DFT results

LiVF4 [P21/c] was studied in r2SCAN+U (remark: the magnetic order is undecided), where its largest atomic moment equals 1.51 μB, its magnetisation equals 0.36 T and its lead of parallel spins over the best other order equals 0.0 meV per magnetic atom. GaPt₂Sc [P6₃/mmc, no. 194] was studied in r2SCAN meta-GGA, where its net magnetic moment equals 0.00 μB/atom. Na2SrTiO4 [I-4] was studied in r2SCANh, where its volume equals 16.3 Å³/atom. NbLi₂NaO₄ [Pc, no. 7] was studied in HSE06 hybrid DFT, where its net magnetic moment equals 0.00 μB/atom.